[HISS] interstitial O in amorphous InGaZnO4 of low density (5.53 g/cm³), at a site where it rests at charge 0 as a peroxide ion, with O bonded to Zn at 2.06 Å, Ga at 2.23 Å, In at 2.43 Å, and O bonded to Zn at 2.03 Å, In at 2.19 Å (remark: a learned potential made the glass; not checked against measurements, and a related check on crystals missed; a single hole may be bound too weakly; one site in one model): (0/−) acceptor level below the conduction band = 1.61 eV, (−/2−) double acceptor level below the conduction band = 1.11 eV, (0/−) acceptor level above the valence band = 1.96 eV, (−/2−) double acceptor level above the valence band = 2.46 eV